amorphous InGaZnO$_4$ with 6.9 OH groups/nm², O atom (bonded to C and Al, and to Ga of the surface) of intact adsorbed AlMe2(OiPr), adsorbed at an areal density of 0.86/nm² | r²SCAN ΔSCF on r²SCAN+rVV10 geometries (remark: not checked against measurements; one small patch, and a learned potential made the glass; the surface is metastable, as it has a lower form; a bond of the surface opens) | O 1s XPS chemical shift vs. the O atom bonded to C and Al in gas-phase dimethylaluminium isopropoxide (DMAI) 0.01 eV | initial-state part of the O 1s shift (relative to O bonded to C and Al in gaseous AlMe2(OiPr)) 1.18 eV | final-state (screening) part of the O 1s shift (relative to O bonded to C and Al in gaseous AlMe2(OiPr)) -1.17 eV